PBEsol run on zirconium monogermanide in P63/mmc finished: phonon-limited basal-plane resistivity at 300 K = 18.61 μΩ cm, ρ_c (phonon-limited, 300 K) = 12.84 μΩ cm, electron-phonon coupling constant λ = 0.100, average distance an electron travels between collisions at 300 K = 28.12 nm; vs measured: ZrGe (Pnma): resistivity 61.8 μΩ cm (298 K)
PBEsol run on NbRu4Mo in P-6m2 finished: intrinsic resistivity at 300 K = 15.5 μΩ cm
r2SCAN run on baddeleyite-type titanium dioxide finished: lowest zone-center optical phonon frequency (negative if imaginary) = 132.6 1/cm, κ_l,avg (300 K) = 9.821 W/m·K, average lattice thermal conductivity of the isotopically pure crystal at 300 K = 9.871 W/m·K; vs measured: TiO2 (rutile, P42/mnm): thermal conductivity 8.4 W/(m K) (300 K)
SOGGA run on BaLaTe2 in R-3m, -1% biaxial strain in the (0001) plane finished: V/N = 35.6 Å^3/atom
LDA run on CsRbLi2Te2 in P4mm finished: formation energy per atom = -1.12 eV per atom
PBEsol run on TiAu2Zn in I4/mmm, same cell size and shape as TiPd2Zn finished: N(E) within ~0.2 eV of E_F = 0.689 states/eV per atom, average Fermi velocity = 3.308 10⁵ m/s, free-carrier plasma energy averaged over all directions = 4.046 eV, bare in-plane plasma frequency ω_p,ab = 4.244 eV, ω_p ∥ c = 3.617 eV, ρ × λ (directional average) = 12.10 10⁻¹⁶ Ω m²
HSE06+D3(BJ) run on HfZrSe2Te2 in Cm, +3% biaxial strain in the (100) plane finished: calculated lowest direct bandgap = 0.386 eV, E_strained − E_unstrained = 14.90 meV atom⁻¹, ⟨σ_∥⟩ (tension positive) = 3.143 GPa
rVV10 run on Sc2H2FBr3 in P3m1 finished: V/N = 17.2 Å^3/atom
r2SCAN run on NaGaSe2 in I-42d finished: hole effective mass (harmonic mean over directions) = 0.533 m₀
PET-MAD-S 1.6 (machine-learned potential) run on Sc4YAl3N8 in R3m finished: Voigt–Reuss–Hill shear modulus = 152.8 GPa, E_Hill = 368.7 GPa, C11 = 421.9 GPa, C12 = 125.5 GPa, C13 = 77.66 GPa, C33 = 480.6 GPa
B3PW91 run on LaAg2InO4 in P-3m1 finished: calculated E_gap = 2.09 eV
r2SCAN run on Cd5Se3Te2 in Immm finished: V/N = 25.1 Å^3/atom